Y2Pt3Cu [P63/mmc], (0001) surface by RPA, on RPBE's structures → CO adsorption energy E_ads calculated within the random-phase approximation (RPA) -0.92 eV
NiVB(010) surface [Cmcm, #63] by RPA, on RPBE's structures → CO adsorption energy E_ads calculated within the random-phase approximation (RPA) -1.26 eV
chalcopyrite MgSiP₂(110) surface, sites: 1 by the study of adsorption in the RPA (on RPBE's orbitals and r²SCAN's structures) → CO adsorption energy E_ads calculated within the random-phase approximation (RPA) -0.43 eV
ScCo2Si2 [I4/mmm], (001) surface by RPA, on RPBE's structures → CO adsorption energy E_ads calculated within the random-phase approximation (RPA) -0.85 eV
NbWB2 [Amm2], (001) surface, sites: 2 by RPA, on RPBE's structures → CO adsorption energy E_ads calculated within the random-phase approximation (RPA) -1.51 eV
AlNi₂Y₂(001) surface [Immm, #71] by RPA, on RPBE's structures → CO adsorption energy E_ads calculated within the random-phase approximation (RPA) -1.07 eV
RhSb(011) surface [Pnma, #62] by RPA, on RPBE's structures → CO adsorption energy E_ads calculated within the random-phase approximation (RPA) -0.77 eV
ScTi4N6 [Cmcm], (001) surface by RPA, on RPBE's structures → CO adsorption energy E_ads calculated within the random-phase approximation (RPA) -1.45 eV
Hf4TaN4 [I4/m], (001) surface by RPA, on RPBE's structures → CO adsorption energy E_ads calculated within the random-phase approximation (RPA) -3.13 eV
Co(111) surface [Fm3̄m, #225], sites: 2 by RPA, on RPBE's structures → CO adsorption energy E_ads calculated within the random-phase approximation (RPA) -0.87 eV
IrNi₂V(111) surface [P4/mmm, #123] by RPA, on RPBE's structures → CO adsorption energy E_ads calculated within the random-phase approximation (RPA) -1.40 eV
Tm₂N(0001) surface [R3̄m, #166] by RPA, on RPBE's structures → CO adsorption energy E_ads calculated within the random-phase approximation (RPA) -2.14 eV
Sn₂NiLi₂(001) surface [I4₁/amd, #141] by RPA, on RPBE's structures → CO adsorption energy E_ads calculated within the random-phase approximation (RPA) -0.67 eV
GaPt₆Ge(101) surface [I4̄2m, #121] by RPA, on RPBE's structures → CO adsorption energy E_ads calculated within the random-phase approximation (RPA) -1.63 eV
Ti3Rh2Cd3 [P-62m], (10-10) surface, sites: 2 by RPA, on RPBE's structures → CO adsorption energy E_ads calculated within the random-phase approximation (RPA) -1.84 eV
Zn₄MoHf(111) surface [F4̄3m, #216] by RPA, on RPBE's structures → CO adsorption energy E_ads calculated within the random-phase approximation (RPA) -2.61 eV